Compound	Symmetry	System	Theory	Energy of formation [eV/atom]	lab value
MoO3	I23	-	r²SCAN+U	-1.90	MoO3 (orthorhombic, Pnma): formation enthalpy -745 kJ/mol (298 K)
MgRuP	Pnma, no. 62	-	DFT-r2SCAN	-0.69	-
Ca3Lu2Ge5	Cmcm, no. 63	-	DFT-r2SCAN	-0.78	-
Be49C17N10	R3m, no. 160	-	DFT-r2SCAN	-0.54	-
PdAgAu	Imm2, no. 44	-	DFT-r2SCAN	-0.11	-
Ta3Ru8Al6Si	Cmmm, no. 65	-	DFT-r2SCAN	-0.74	-
Cs5LaBi4Te10	Cmcm, no. 63	-	r²SCAN+rVV10	-0.94	-
Ti5Ge4	Pnma, no. 62	-	DFT-PBEsol	-0.77	-
WRe3C2	Pmn21, no. 31	-	DFT-r2SCAN	-0.05	-
Dy2Ru2GaSi3	P21/m, no. 11	-	DFT-r2SCAN	-0.88	-
V5W4S	Cmcm	-	DFT-r2SCAN	-0.29	-
Ba2PtZnC6	P-6m2	-	r²SCAN+rVV10	-0.34	-
Pd	Fm-3m	-	DFT-r2SCAN	0.00	-
Mg12Pt11Zn4	R-3m	no spin	DFT-r2SCAN	-0.68	-
Sr2TaN3	Cmc21, no. 36	-	DFT-r2SCAN	-1.36	-
Mo5O12	R-3c, no. 167	-	r²SCAN+U	-1.98	-
Hf2O3S	P21/c	-	DFT-r2SCAN	-3.23	-
Zr3Zn	Pm-3n	-	DFT-r2SCAN	-0.12	-
Lu5Ir4Ge10	P4/mbm, no. 127	-	DFT-r2SCAN	-0.77	-
K6Bi2O	Amm2, no. 38	-	r²SCAN+rVV10	-0.69	-
Pt2CuZn	P4/mmm, no. 123	-	DFT-r2SCAN	-0.41	-
KOsF6	R-3, no. 148	-	r²SCAN+rVV10	-2.43	-
Y2Bi12PtRuO24	P1, no. 1	-	DFT-r2SCAN	-1.47	-
CuMgHgInTe4	I-4, no. 82	-	DFT-HSE06	-0.54	-